Q: What does r²SCAN give for Rh₄Sn₄Sr₃ in I-43m?
A: The volumetric mass density is 7.15 g/cm3, the energy above the lowest-energy combination of other phases is -24 meV per atom, the cohesive energy Ec is 4.36 eV per atom and the density of states at the Fermi level is 0.45 per eV per atom.

Task: estimate the r²SCAN+rVV10 result for BFeLa in P4/nmm.
Answer: volumetric mass density 6.23 g/cm3, energy above the lowest-energy combination of other phases 42 meV per atom, cohesive energy Ec 5.38 eV per atom and density of states at the Fermi level 0.33 per eV per atom

Task: estimate the r²SCAN+rVV10 result for Ga₇Li₃ in R-3m.
Answer: volumetric mass density 4.88 g/cm3, energy above the lowest-energy combination of other phases 32 meV per atom, cohesive energy Ec 2.84 eV per atom and density of states at the Fermi level 0.36 per eV per atom

Q: What does rev-vdW-DF2 give for GeScTe₄ in Cmc2₁?
A: The volumetric mass density is 5.94 g/cm3, the energy above the lowest-energy combination of other phases is 47 meV per atom and the density of states at the Fermi level is 0.35 per eV per atom.

Task: estimate the HSE06 result for TbTiO3Br in C2/m.
Answer: volumetric mass density 5.84 g/cm3 and energy above the lowest-energy combination of other phases 2 meV per atom

Task: estimate the r²SCAN result for VMo5 in Cmmm.
Answer: volumetric mass density 9.64 g/cm3, energy above the lowest-energy combination of other phases -2 meV per atom, cohesive energy Ec 5.53 eV per atom and density of states at the Fermi level 0.48 per eV per atom

Q: What does r²SCAN give for BNiTa in Cmcm?
A: The volumetric mass density is 12.63 g/cm3, the energy above the lowest-energy combination of other phases is 31 meV per atom, the cohesive energy Ec is 6.91 eV per atom and the density of states at the Fermi level is 0.33 per eV per atom.

Q: What does r²SCAN+U give for huntite-type lanthanum iron borate?
A: The volumetric mass density is 4.36 g/cm3 and the energy above the lowest-energy combination of other phases is 15 meV per atom.

Task: estimate the r²SCAN+rVV10 result for K2HgSnTe4 in I-42m.
Answer: volumetric mass density 5.55 g/cm3, energy above the lowest-energy combination of other phases -23 meV per atom and cohesive energy Ec 2.68 eV per atom

Task: estimate the r²SCAN result for CoHf₂Pd in C2/m.
Answer: volumetric mass density 12.72 g/cm3, energy above the lowest-energy combination of other phases 18 meV per atom, cohesive energy Ec 5.92 eV per atom and density of states at the Fermi level 0.44 per eV per atom

Task: estimate the r²SCAN result for NiRhSb₆ in C2/m.
Answer: volumetric mass density 7.47 g/cm3, energy above the lowest-energy combination of other phases 23 meV per atom, cohesive energy Ec 3.44 eV per atom and density of states at the Fermi level 0.36 per eV per atom

Task: estimate the r²SCAN result for CuN₄Ti₆ in Cmcm.
Answer: volumetric mass density 5.55 g/cm3, energy above the lowest-energy combination of other phases 7 meV per atom, cohesive energy Ec 6.17 eV per atom and density of states at the Fermi level 0.44 per eV per atom

Task: estimate the r²SCAN+rVV10 result for LiSc4O5 in I4/m.
Answer: volumetric mass density 4.25 g/cm3, energy above the lowest-energy combination of other phases 33 meV per atom, cohesive energy Ec 6.52 eV per atom and density of states at the Fermi level 0.29 per eV per atom

Q: What does r²SCAN+rVV10 give for HfMn₂Se₆ in P-3m1?
A: The volumetric mass density is 6.27 g/cm3, the energy above the lowest-energy combination of other phases is 16 meV per atom, the cohesive energy Ec is 4.27 eV per atom and the density of states at the Fermi level is 0.19 per eV per atom.

Task: estimate the r²SCAN+rVV10 result for AgGaIn₄Se₈ in P-42m.
Answer: volumetric mass density 5.42 g/cm3, energy above the lowest-energy combination of other phases 10 meV per atom and cohesive energy Ec 3.35 eV per atom

Q: What does r²SCAN give for Cr₂O₆Pd in Pnnm?
A: The volumetric mass density is 5.52 g/cm3, the energy above the lowest-energy combination of other phases is 68 meV per atom and the cohesive energy Ec is 4.68 eV per atom.

Task: estimate the r²SCAN result for BF₅Mg in C2/c.
Answer: volumetric mass density 2.67 g/cm3, energy above the lowest-energy combination of other phases 16 meV per atom and cohesive energy Ec 5.12 eV per atom

Task: estimate the r²SCAN result for Nb₄₈NiSi₁₅ in P1.
Answer: volumetric mass density 7.55 g/cm3, energy above the lowest-energy combination of other phases 21 meV per atom, cohesive energy Ec 6.44 eV per atom and density of states at the Fermi level 0.65 per eV per atom

In the lab, B2La5N6 (monoclinic) shows a density of 6.55 g/cm³ (X-ray density).
Task: estimate the r²SCAN result for B₂La₅N₆ in C2/m.
Answer: volumetric mass density 6.57 g/cm3, energy above the lowest-energy combination of other phases -7 meV per atom, cohesive energy Ec 6.21 eV per atom and density of states at the Fermi level 0.09 per eV per atom

Measurements on CdSe (P63mc) find a density of 5.74 g/cm³ (300 K) and a cohesive energy of 484 kJ/mol (heats of formation).
Q: What does r²SCAN+rVV10 give for wurtzite cadmium selenide?
A: The volumetric mass density is 5.59 g/cm3, the energy above the lowest-energy combination of other phases is -376 meV per atom and the cohesive energy Ec is 2.74 eV per atom.

Q: What does r²SCAN+rVV10 give for LiN₃Si₂ in Cmc2₁?
A: The volumetric mass density is 3.02 g/cm3, the energy above the lowest-energy combination of other phases is -110 meV per atom and the cohesive energy Ec is 5.65 eV per atom.

Q: What does r²SCAN give for PRh₆Sc₂ in Fm-3m?
A: The volumetric mass density is 8.96 g/cm3, the energy above the lowest-energy combination of other phases is -30 meV per atom, the cohesive energy Ec is 5.76 eV per atom and the density of states at the Fermi level is 0.79 per eV per atom.

Q: What does r²SCAN give for Ag₃GePd₆ in P2₁/m?
A: The volumetric mass density is 10.95 g/cm3, the energy above the lowest-energy combination of other phases is 19 meV per atom, the cohesive energy Ec is 3.90 eV per atom and the density of states at the Fermi level is 0.38 per eV per atom.

Measurements on CuInSe2 (I-42d) find a cohesive energy of 3.239 eV per atom (mass spectrometry). Measurements on CuInSe2 (chalcopyrite, I-42d) find a density of 5.65 g/cm³.
Q: What does r²SCAN+rVV10 give for chalcopyrite CuInSe2 in I-42d (no spin)?
A: The volumetric mass density is 5.77 g/cm3, the cohesive energy Ec is 3.58 eV per atom and the density of states at the Fermi level is 0.002 per eV per atom.